{"formula": "MgSiAsP", "sg": "Cc", "case": "neutral As vacancy, As-rich", "xc": "r2SCAN meta-GGA", "ΔEf without atomic relaxation [eV]": 3.42, "Δμ_tot [μ_B]": 1}
{"formula": "calcium copper fluoride CaCuF4", "sg": "I4/mcm, no. 140", "case": "neutral V_{Ca}, Ca-rich", "xc": "r2SCAN meta-GGA", "ΔEf without atomic relaxation [eV]": 13.69, "Δμ_tot [μ_B]": 0.0}
{"formula": "Mo2O11Se2Sr", "sg": "P-1, no. 2", "case": "neutral V_{Se}, site 2i at 0.27 0.77 0.68, Se-rich", "xc": "r2SCAN+rVV10", "ΔEf without atomic relaxation [eV]": 8.65, "Δμ_tot [μ_B]": 2}
{"formula": "intermetallic Ba2CaAg2", "sg": "P4/mbm, no. 127", "case": "neutral V_{Ag}, Ag-rich", "xc": "r2SCAN meta-GGA", "ΔEf without atomic relaxation [eV]": 0.77, "Δμ_tot [μ_B]": 0.0}
{"formula": "titanium ruthenium germanide Ti3Ru4Ge", "sg": "Pmmm, no. 47", "case": "neutral V_{Ti}, site 2r at 0 0.5 0.25, Ti-rich", "xc": "r2SCAN meta-GGA", "ΔEf without atomic relaxation [eV]": 4.22, "Δμ_tot [μ_B]": 0.0}
{"formula": "intermetallic Nb3In", "sg": "Pm-3n, no. 223", "case": "neutral V_{Nb}, Nb-rich", "xc": "r2SCAN meta-GGA", "remark": "Another defect let the crystal relax to a form that is 4 meV per atom lower, so the crystal may be unstable, though in a metal so small a gain may come from the sampling of k-points", "ΔEf without atomic relaxation [eV]": 2.07, "Δμ_tot [μ_B]": 0.0}
{"formula": "C15 Co2Nb", "case": "neutral V_{Nb}, Nb-rich", "xc": "r2SCAN meta-GGA", "ΔEf without atomic relaxation [eV]": 2.87, "Δμ_tot [μ_B]": -0.5}
{"formula": "6H-Ba3CaIr2O9", "sg": "C2/c, no. 15", "case": "neutral V_{O}, site 8f at 0.23 0.26 0.25, O-rich", "xc": "r2SCAN meta-GGA", "ΔEf without atomic relaxation [eV]": 3.54, "Δμ_tot [μ_B]": 3}